Calculated properties

Ag1 Ba1 Bi1 S3 (P2_1/m) | PET-OMAD-S+D3(BJ) (machine-learned potential) (remark: without LO-TO splitting) | highest optical phonon frequency at Γ 269 1/cm
Au1 Mn1 O3 (P2_1/m) | PET-OMat-S (machine-learned potential) (remark: not the ground state; without LO-TO splitting) | highest optical phonon frequency at Γ 695 1/cm
Br2 Cl4 Tl2 W1 (C2/m) | PET-OMat-S (machine-learned potential) (remark: without LO-TO splitting) | highest optical phonon frequency at Γ 318 1/cm
Cs2RbI3 (Immm) | DFT-PBEsol (remark: without LO-TO splitting) | highest optical phonon frequency at Γ 71 1/cm